Bi₂Ag₂Ba (P4/nmm) | r²SCAN+rVV10 | Bi 6p electron count per atom (filled states): 4.0 | bismuth 6p band centre (filled states only, Fermi level at zero): -2.48 eV
C6H6CdN8O4 (C2/c) | r²SCAN+rVV10 | average Cd Bader charge: 1.41 e | average C Bader charge: 1.06 e | average O Bader charge: -1.27 e | average N Bader charge: -0.46 e | average H Bader charge: 0.16 e
PdCa₃Si₃ (C2/m) | DFT (r2SCAN) | ε1 at 633 nm: 8.2 | imaginary part of the dielectric function at 633 nm: 11
TmHo₂Tl₃Se₆ (C2/m) | r²SCAN+rVV10 | average electron effective mass: 0.82 m_e
C16H18Cl2N2O10Pd (P-1) | r²SCAN+rVV10 | Bader volume averaged over N sites: 11.8 Å^3 | Bader volume averaged over H sites: 4.8 Å^3 | Bader volume averaged over Pd sites: 18.8 Å^3 | Bader volume averaged over C sites: 8.3 Å^3 | Bader volume averaged over O sites: 17.1 Å^3 | Bader volume averaged over Cl sites: 30.8 Å^3
ABW-type AlCsSiO₄ | DFT (r2SCAN) | slope of Eg versus pressure: 144 meV/GPa | calculated dE_g/d ln V: -7.03 eV | calculated derivative of the smallest direct gap with respect to ln V: -7.03 eV | B: 48.7 GPa; vs measured: bulk modulus = 42 GPa (ABW framework type zeolite, orthorhombic, 298 K, third-order Birch-Murnaghan fit, synchrotron powder X-ray diffraction)
Al₃Cu₂La₂ (C2/m) | DFT (r2SCAN) | plasma frequency ωp: 3.47 eV | Fermi velocity vF (rms): 4.18 ×10⁵ m/s | interconnect figure of merit ρλ: 18.7 ×10⁻¹⁶ Ω m² | minimum plasma frequency: 2.97 eV | maximum plasma frequency: 3.74 eV | product of resistivity and electron mean free path along the most favourable axis: 16.0 ×10⁻¹⁶ Ω m²
KPuAs₂O₈ (C2/m) | r²SCAN shifted to the HSE06 gap | calculated excess of the optical onset over the energy gap: 0.12 eV | lowest photon energy with direct absorption coefficient α_dir ≥ 10 μm⁻¹: 2.77 eV | direct absorption coefficient at 589 nm: 0.00 per μm | limiting efficiency of a 0.5-micrometre-thick solar cell based on the direct absorption spectrum: 13.4 %